Computed values

[r²SCAN+rVV10] Ru(0001) with 6.0×10¹⁴ Cl/cm² on its terrace, etch step *RuOCl2 + *Cl → RuOCl3(g) (the Ru is an adatom, and takes Cl from the terrace), cell area 1.01 nm² (remark: a structure isn't fully relaxed): ZPE correction to Ea = -0.02 eV
[r²SCAN+rVV10] otherwise clean Si(001)-2×1 with one P atom in the nearest like top site not bonded to the site, reaction SiH3* → SiH2* + H* (decomposition of an adsorbed fragment; the group's H moves to a surface Si atom that is three or more bonds from its site, and its Si atom bonds to a surface Si atom that is two bonds from its site) at the two atoms of one dimer (Si-SiH3 and Si-H), surface supercell of 2.36 nm² (remark: a bare dimer is flat rather than buckled in some state): ΔE_ZPE of activation = -0.09 eV, ΔE_ZPE of the reaction = 0.02 eV
[r²SCAN+rVV10] Si(110) surface with its remaining dangling bonds terminated by H, reaction SiH3* + H* → SiH2* + H2(g) (elimination from an adsorbed fragment; the group's H leaves with the other site's H) at two bonded surface atoms (Si-SiH3 and Si-H), surface supercell of 1.25 nm²: ΔE_ZPE of activation = -0.09 eV
[r²SCAN+rVV10] Ge(001)-(2×1)-H surface, reaction SiH2Cl2(g) + H* → SiH2Cl* + HCl(g) (exchange with a surface group; the two bonds swap partners) at a surface Ge atom, surface supercell of 2.56 nm²: zero-point energy correction to the activation energy from the adsorbed state = -0.08 eV, zero-point vibrational energy (ZPVE) correction to the TS energy, relative to the separated reactants = -0.06 eV, zero-point energy correction to the adsorption energy before reaction = 0.02 eV, zero-point energy correction to the reaction energy from the separated reactants to the separated products = -0.05 eV
[r²SCAN+rVV10] Si0.5Ge0.5(100)-(2×1), with one H on each dimer atom, etch step (*Ge)(*GeH)(*Si)Si(OH) + H2O(g) → (*Ge)(*Si)Si(OH)2 + *GeH2 (H2O breaking the Si-Ge dimer bond), at the Si that starts bonded to O at 1.66, Si at 2.36, Ge at 2.40 and Ge at 2.46 Å, whose 2.46 Å bond breaks, 1.22 nm² cell (remark: one random arrangement of the alloy): ZPE correction to the activation energy from the adsorbed state = -0.03 eV, zero-point vibrational energy (ZPVE) contribution to the transition state energy relative to isolated reactants = 0.06 eV, ZPE correction to the reactant adsorption energy = 0.09 eV, ΔZPE_rxn (separated reactants → product) = 0.00 eV
[r²SCAN+rVV10] amorphous SiO2 with 4.1 Si-CH3 per nm², etch step (*O)2Si(CH3)2 + H2O(g) → (*O)2Si(CH3)(OH) + CH4(g) (H2O replacing CH3), at the Si that starts bonded to O at 1.64, O at 1.65, C at 1.84 and C at 1.85 Å, whose 1.85 Å bond breaks, 1.45 nm² cell (remark: one patch of a glass that a learned potential made; one site of one small amorphous model): ZPE correction to the activation energy from the adsorbed state = -0.08 eV, zero-point vibrational energy (ZPVE) contribution to the transition state energy relative to isolated reactants = -0.02 eV, ZPE correction to the reactant adsorption energy = 0.06 eV
[r²SCAN+rVV10] NH₂/NH-terminated β-Si₃N₄(0001) (6.0 NH₂/nm², 6.0 NH/nm²), etch step (*N)2(*NH)Si(OH) + H2O(g) → (*N)2Si(OH)2···*NH2 (H2O adding across the Si-N back bond (to *NH)), in-plane cell area of 1.50 nm²: ZPE correction to the activation energy from the adsorbed state = -0.04 eV, zero-point vibrational energy (ZPVE) contribution to the transition state energy relative to isolated reactants = 0.05 eV, ZPE correction to the reactant adsorption energy = 0.08 eV, ΔZPE_rxn (separated reactants → product) = 0.16 eV
[r²SCAN+rVV10] bare Rh(111) facet, reaction TiCl3* → TiCl2* + Cl* (further dissociation; following TiCl4 → TiCl3* + Cl*; the grafted Ti is bonded to three Rh of the surface), surface supercell of 0.99 nm² (remark: r2SCAN+rVV10's magnetism here may be an artefact): ΔE_ZPE of activation = -0.01 eV, ΔE_ZPE of the reaction = 0.00 eV
[r²SCAN+rVV10] non-crystalline Si₂N₂O with functional groups at areal densities of 1.7 nm⁻² (NH₂), 3.4 nm⁻² (OH) and 3.4 nm⁻² (NH), etch step (*NH)2(*O)SiF + HF(g) → (*NH)2SiF2 + *OH (HF breaking the Si-O back bond), initial-state bond distances at the Si site: 1.59 Å to F, 1.64 Å to O, 1.69 and 1.71 Å to N, with the 1.64 Å bond breaking, surface cell of 1.18 nm² (remark: one patch of a glass that a learned potential made; one site of one small amorphous model; the surface is metastable, as it has a lower form): ZPE correction to the activation energy from the adsorbed state = -0.03 eV, zero-point vibrational energy (ZPVE) contribution to the transition state energy relative to isolated reactants = 0.04 eV, ZPE correction to the reactant adsorption energy = 0.07 eV
[r²SCAN+rVV10] hydrogen-covered (0001̄) face of 4H-SiC with bilayer-high surface steps, reaction SiH4(g) + H* → SiH3* + H2(g) (exchange with a surface group; the molecule's Si atom gives one of its own H atoms to the leaving group, and takes the surface's) at a surface Si atom at a step's edge, surface supercell of 2.62 nm²: zero-point energy correction to the activation energy from the adsorbed state = -0.12 eV, zero-point vibrational energy (ZPVE) correction to the TS energy, relative to the separated reactants = -0.09 eV, zero-point energy correction to the adsorption energy before reaction = 0.03 eV, zero-point energy correction to the reaction energy from the separated reactants to the separated products = -0.12 eV
[r²SCAN+rVV10] clean (110) surface of InP, reaction Ga(C2H5)3(g) → Ga(C2H5)2* + C2H5* (dissociative adsorption; Ga(C2H5)2 goes to the P atom and C2H5 to the In atom) at two top atoms that surface each other across a trough (bare In and bare P), surface supercell of 1.47 nm²: zero-point energy correction to the activation energy from the adsorbed state = -0.02 eV, zero-point vibrational energy (ZPVE) correction to the TS energy, relative to the separated reactants = -0.03 eV, zero-point energy correction to the adsorption energy before reaction = -0.01 eV, change in zero-point energy from the separated reactants to the product = 0.00 eV
[r²SCAN+rVV10] unpassivated, adsorbate-free Ge(001) surface, 2×1, reaction PH3(g) → PH2* + H* (dissociative adsorption; PH2 goes to the Ge atom and H to the Sn atom) at neighbouring atoms of two dimers in one row (bare Ge and bare Sn), surface supercell of 2.56 nm²: zero-point energy correction to the activation energy from the adsorbed state = -0.13 eV, zero-point vibrational energy (ZPVE) correction to the TS energy, relative to the separated reactants = -0.05 eV, zero-point energy correction to the adsorption energy before reaction = 0.08 eV, change in zero-point energy from the separated reactants to the product = 0.01 eV
[r²SCAN+rVV10] clean monoclinic HfO₂(001) surface, etch step CH3Cl(g) → CH3 (on 1 O) + Cl (on 2 Hf) (CH3Cl breaking its C-Cl bond), cell area 1.06 nm² (remark: the surface is metastable, as it has a lower form): zero-point correction to the activation barrier from the adsorbed state = -0.06 eV, ZPE correction to ETS (referenced to separated reactants) = -0.02 eV, zero-point correction to the adsorption energy before reaction = 0.05 eV, ΔE_ZPE for the reaction, from isolated reactants to product = 0.07 eV
[r²SCAN+rVV10] bare TiN(100), reaction HfCp(NMe2)3 → Hf(C5H5)(NMe2)2* + NMe2* (dissociative adsorption), 1.16 nm² cell (remark: crowded by its periodic images; its electronic state is in doubt): zero-point energy correction to the activation energy from the adsorbed state = -0.06 eV, zero-point vibrational energy (ZPVE) correction to the TS energy, relative to the separated reactants = -0.01 eV
[r²SCAN+rVV10] clean (112̄0) surface of GaN, reaction Al (adatom) + Ga (top layer) → Al (top layer) + Ga (adatom) (an adatom's exchange into the top layer), surface supercell of 1.14 nm² (remark: its electronic state is in doubt): ΔE_ZPE of activation = -0.02 eV
[r²SCAN+rVV10] clean (110) surface of GaAs, reaction In (adatom) + Ga (top layer) → In (top layer) + Ga (adatom) (an adatom's exchange into the top layer), surface supercell of 1.35 nm²: ΔE_ZPE of activation = -0.02 eV, ΔE_ZPE of the reaction = 0.00 eV